First-principles data

Crystal	Case	Method	Remark	Result
CH3CHCHC_ads on ruthenium (10-11)	-	rev-vdW-DF2	-	net QTAIM charge on the adsorbate -0.60 e; adsorption-induced work function change at a coverage of one adsorbate per 0.93 nm² -0.58 eV; highest unscaled harmonic adsorbate frequency ω_max 3019 1/cm
cyclo[CCCHCHCH] adsorbed on Al-terminated RuAl(100) precovered with 5.6 Cl per nm²	slab area 1.07 × 10⁻¹⁴ cm² per cell	rev-vdW-DF2	the layer rearranges into a higher form than its reference, and a lower one may exist; the search may have missed a lower arrangement of the layer	net QTAIM charge on the adsorbate -2.06 e; ΔΦ (after minus before adsorption) -0.12 eV; highest unscaled harmonic adsorbate frequency ω_max 3138 1/cm
HfF4 adsorbed on hydroxylated α-Al2O3(0001) with 15.3 × 10¹⁴ bridging OH per cm²	adsorbed without dissociation, 0.73/nm²	r²SCAN+rVV10	-	net atoms-in-molecules (Bader) charge on the adsorbate -0.15 e; vacuum energy level shift on adsorption 1.99 eV
BuSH adsorbed on α-cristobalite SiO2(101) with 4.9 single silanols per nm²	coverage 0.61 per nm², intact	r²SCAN+rVV10	-	net atoms-in-molecules (Bader) charge on the adsorbate 0.05 e; vacuum energy level shift on adsorption -0.26 eV
imidazole adsorbed on bare θ-TaN(0001), ending in Ta	adsorbed without dissociation, 1.12/nm²	r²SCAN+rVV10	the surface is metastable, as it has a lower form	net atoms-in-molecules (Bader) charge on the adsorbate -1.68 e; change in surface work function due to the adsorbate -1.17 eV
SiH3SiH2 adsorbed on Mo(110) precovered with 8.0 O per nm²	1.12 nm² cell	rev-vdW-DF2	the layer rearranges into a higher form than its reference, and a lower one may exist; an adsorbate has partly split	net QTAIM charge on the adsorbate -0.53 e; ΔΦ (after minus before adsorption) -0.14 eV; highest unscaled harmonic adsorbate frequency ω_max 2139 1/cm
ZnEt2 adsorbed on hydroxylated wurtzite ZnO(0001), with 5.6 bridging OH per nm²	adsorbed without dissociation, 0.92/nm²	r²SCAN+rVV10	the slab has an unscreened polarization field; at best metastable, as a reacted form is lower in r2SCAN+rVV10; a bond of the surface opens	net atoms-in-molecules (Bader) charge on the adsorbate 0.10 e; vacuum energy level shift on adsorption 0.77 eV
cyclo-CCCH2CH2CHCCH2CH adsorbed on Ir(211)	-	rev-vdW-DF2	-	net QTAIM charge on the adsorbate -0.47 e; adsorption-induced work function change at a coverage of one adsorbate per 1.09 nm² -0.98 eV; highest unscaled harmonic adsorbate frequency ω_max 3018 1/cm
AsH2(tBu) adsorbed on bare Cu(111)	adsorbed without dissociation, 1.14/nm²	r²SCAN+rVV10	-	net atoms-in-molecules (Bader) charge on the adsorbate 0.16 e; change in surface work function due to the adsorbate -1.30 eV
SiMe3F adsorbed on TiN(111), with a full layer of NH in the places of the next N	coverage 1.08 per nm², intact	r²SCAN+rVV10	an idealized termination	net atoms-in-molecules (Bader) charge on the adsorbate -0.01 e; change in surface work function due to the adsorbate 0.74 eV
py adsorbed on a clean tungsten (110) surface (py = pyridine)	adsorbed without dissociation, 0.88/nm²	r²SCAN+rVV10	-	net atoms-in-molecules (Bader) charge on the adsorbate -1.25 e; change in surface work function due to the adsorbate -0.70 eV
acetylacetone (enol) adsorbed on bare Si(100), with buckled dimers (p(2×2))	coverage 0.85 per nm², intact	r²SCAN+rVV10	at best metastable, as a reacted form is lower in r2SCAN+rVV10	net atoms-in-molecules (Bader) charge on the adsorbate -1.43 e; vacuum energy level shift on adsorption -0.44 eV